Simulation summary

Compound; Case; Theory; Remark; Free-surface segregation energy from a substitutional site in bulk W (negative if bound) (solute at its most stable site on either fracture surface) [eV]
nickel solute at the Σ3[11̄0](111) symmetrical tilt grain boundary in body-centered cubic tungsten; one solute atom per 0.70 nm²; r2SCAN; not checked against measurements; -1.84